We ran GGA-PBEsol on a neutral sulfur vacancy (VS) (site 3 of 3) in CeOS (No. 156) (36-atom host supercell) and found that its mean radial shift ⟨Δr⟩ of the defect's first neighbours (negative if inward) is 0.080 Å and its maximum atomic displacement in the host lattice is 0.176 Å.
When a neutral Mo-on-Ru antisite in MoRu (P-6m2) (36-atom cell) is calculated with GGA-PBE, the mean radial shift ⟨Δr⟩ of the defect's first neighbours (negative if inward) is 0.021 Å and the maximum atomic displacement in the host lattice is 0.028 Å.
We ran LDA on a neutral germanium vacancy (VGe) (site 2 of 9) in Ge9Si (No. 8) (30-atom host supercell) and found that its mean radial shift ⟨Δr⟩ of the defect's first neighbours (negative if inward) is -0.460 Å and its maximum atomic displacement in the host lattice is 0.481 Å.
We ran GGA-PBE on a neutral cadmium vacancy (VCd) in spinel cadmium gallate (No. 227) (28-atom host supercell) and found that its mean radial shift ⟨Δr⟩ of the defect's first neighbours (negative if inward) is 0.053 Å and its maximum atomic displacement in the host lattice is 0.087 Å.
We ran GGA-PBE on a neutral nitrogen vacancy (VN) (next to 2 Al and 4 Sc) in Sc6InAlN8 (No. 47) (32-atom host supercell) and found that its mean radial shift ⟨Δr⟩ of the defect's first neighbours (negative if inward) is 0.086 Å and its maximum atomic displacement in the host lattice is 0.119 Å.
We ran GGA-PBEsol on a neutral Mo vacancy in Mg2TaMoO6 (R3) (40-atom cell) (remark: not the ground state) and found that its mean radial shift ⟨Δr⟩ of the defect's first neighbours (negative if inward) is 0.173 Å and its maximum atomic displacement in the host lattice is 0.283 Å.
We ran rev-vdW-DF2 on a neutral tellurium-on-selenium antisite defect (TeSe) (site 2 of 2) in Mo2SSe2Te (No. 156) (24-atom host supercell) and found that its mean radial shift ⟨Δr⟩ of the defect's first neighbours (negative if inward) is 0.043 Å and its maximum atomic displacement in the host lattice is 0.045 Å.
When a neutral In vacancy in Sc2AlInN4 (Pmm2) (under -1.6% of biaxial strain in the (001) plane (on the ordered crystal's own axes), 32-atom cell) is calculated with GGA-PBEsol, the mean radial shift ⟨Δr⟩ of the defect's first neighbours (negative if inward) is 0.030 Å and the maximum atomic displacement in the host lattice is 0.101 Å.
We ran GGA-PBE on a neutral germanium-on-silicon antisite defect (GeSi) in GeSiO4 (No. 82) (30-atom host supercell) and found that its mean radial shift ⟨Δr⟩ of the defect's first neighbours (negative if inward) is 0.127 Å and its maximum atomic displacement in the host lattice is 0.147 Å.
We ran GGA-PBEsol on a neutral Ga vacancy (site 4 of 5) in Ga5AlP6 (P3m1) (36-atom cell) and found that its mean radial shift ⟨Δr⟩ of the defect's first neighbours (negative if inward) is -0.230 Å and its maximum atomic displacement in the host lattice is 0.271 Å.
When a neutral tin-on-carbon antisite defect (SnC) in wurtzite tin carbide (36-atom host supercell) is calculated with GGA-PBE, the mean radial shift ⟨Δr⟩ of the defect's first neighbours (negative if inward) is 0.361 Å and the maximum atomic displacement in the host lattice is 0.409 Å.
We ran GGA-PBE on a neutral Zn vacancy (site 2 of 4) in MgCdZn4O6 (P1) (24-atom cell) and found that its mean radial shift ⟨Δr⟩ of the defect's first neighbours (negative if inward) is 0.158 Å and its maximum atomic displacement in the host lattice is 0.182 Å.